Calculated properties

Crystal & Symmetry & System & Method & Surface formation energy [J/m2] \\
\hline
Nb2S & #42 & (011)-oriented surface & r2SCAN+D4 & 1.92 \\
Na3Ba4AgTe4F4 & #111 & (100)-oriented surface & r2SCAN+rVV10 & 0.68 \\